According to a mean-field microkinetic model on RPBE//rev-vdW-DF2 (worse than guessing on published processes), thermal (plasma-free) ALD of Mo on Mo(110), MoCl5 + CH3OH chemistry (doses: 10 Pa for 2 s then 100 Pa for 10 s, with 5 s purges) (remark: this model missed its lab check; no growth of Mo, with solid MoCl2 favoured; that may be false, as this functional puts deposition too far uphill) has a net GPC (Mo, 100 °C) of 0.00 atoms/nm², a net GPC (Mo, 200 °C) of 0.00 atoms/nm² and a net GPC (Mo, 300 °C) of 0.00 atoms/nm².